formula; system; functional; remark; added area-specific resistance vs. the undoped boundary [fΩ m²]; RA product [fΩ m²]; electron reflection coefficient R (mean) [%]; Landauer conductance per unit area [×10¹⁵ S/m²]
Ru at the Σ17 (410)[001] symmetric tilt grain boundary in fcc Cu; substituting for Cu, 1.26 solute atoms per nm²; r²SCAN + Landauer transport; "this method missed its lab check on pure metals' clean boundaries; what a magnetic solute adds depends strongly on the functional; the functionals differ on the solute's moment; may not be converged"; 0.121; 0.250; 22.1; 0.8836
Zn at the Σ3(111)[1-10] coherent twin boundary in fcc Ir; substituting for Ir, 1.3 solute atoms per nm²; LAK + Landauer transport; "the same calculation in r2SCAN missed its lab check on pure metals' clean boundaries; may not be converged"; 0.114; 0.213; 28.4; 1.332
manganese at the symmetric [-111] tilt boundary Σ13 (431) of bcc molybdenum; substituting for Mo, 0.99 solute atoms per nm²; r²SCAN + Landauer transport; "this method missed its lab check on pure metals' clean boundaries; what a magnetic solute adds depends strongly on the functional; the functionals differ on the solute's moment; may not be converged"; 0.036; 0.846; 50.1; 0.5917
Ru_Ni substitutional defect at the (111) twin boundary of MnP-type NiSi; 2.63 solute atoms per nm²; r²SCAN + Landauer transport; "this method missed its lab check on pure metals' clean boundaries; may not be converged"; -0.010; 1.54; 48.6; 0.3146
C at the Σ5 (310)[001] symmetric tilt grain boundary in bcc W; interstitial, 3.15 solute atoms per nm²; PBEsol + spin-orbit coupling + Landauer transport; "the same calculation in r2SCAN missed its lab check on pure metals' clean boundaries; the solute changed the boundary's structure; may not be converged"; 0.34; 1.58; 56.1; 0.3541
substitutional W on the Al site at the Σ5(210)[001] symmetric tilt grain boundary of CsCl-type RuAl; 0.84 solute atoms per nm²; r²SCAN + Landauer transport; "this method missed its lab check on pure metals' clean boundaries; the solute hardly binds there; the solute's site lies off the boundary plane; may not be converged"; 0.16; 1.97; 72.4; 0.3683
interstitial B at the Σ3 (112)[1-10] symmetric tilt grain boundary in L12 Al3Sc; 0.61 solute atoms per nm²; LAK + Landauer transport; "the same calculation in r2SCAN missed its lab check on pure metals' clean boundaries; may not be converged"; 0.030; 1.81; 50.4; 0.2788
Zn at the Σ11 (113)[1-10] STGB in fcc Al; substituting for Al, 7.56 solute atoms per nm²; PBEsol + Landauer transport; "the same calculation in r2SCAN missed its lab check on pure metals' clean boundaries; may not be converged"; 0.063; 0.353; 34.9; 0.9878
S at the Σ9 (114)[1-10] symmetric tilt boundary in face-centred cubic Rh; substituting for Rh, 0.82 solute atoms per nm²; PBEsol + Landauer transport; "the same calculation in r2SCAN missed its lab check on pure metals' clean boundaries; may not be converged"; 0.049; 0.467; 52.4; 1.121
Ag guest atoms at the symmetric (20-21)[1-210] tilt boundary of hcp Ru; substituting for Ru, 1.39 solute atoms per nm²; LAK + Landauer transport; "the same calculation in r2SCAN missed its lab check on pure metals' clean boundaries; may not be converged"; 0.065; 0.531; 44.5; 0.8369
Σ7 (321) symmetric tilt boundary about [-111] in CsCl-type NiAl with manganese in place of aluminum; 3.26 solute atoms per nm²; r²SCAN + Landauer transport; "this method missed its lab check on pure metals' clean boundaries; the functionals differ widely on the added resistance; what a magnetic solute adds depends strongly on the functional; may not be converged"; 0.045; 0.784; 45.1; 0.5747